Computed values

- Cd2MgTe3 in Cmc21, #36, (110) surface plane, slab thickness = 9.0 Å: sX-LDA computed band gap 2.4 eV
- GaLa3Si in P21/m, #11, (010) surface plane, slab thickness = 9.7 Å: HSEsol computed band gap 0.0 eV
- Co2PdSi2 in P4/mbm, (100) surface, 13.2 Å film: r²SCAN-L computed band gap 0.0 eV
- Ni2Pd3Fe3Mn2 in P4mm, #99, (110) surface plane, slab thickness = 7.6 Å: r2SCAN (remark: not the ground state) computed band gap 0.0 eV
- AuPdSrSi2 in I-4m2, #119, (100) surface plane, slab thickness = 8.7 Å: HSE06 computed band gap 0.0 eV
- InAlGa6As7Sb in Cm, #8: r²SCANh computed band gap 1.1 eV
- Ge2Si7C in Cm, #8: PBEsol computed band gap 0.0 eV
- AlRu2Ta3 in P4/mmm, #123: HSE12s+SOC computed band gap 0.0 eV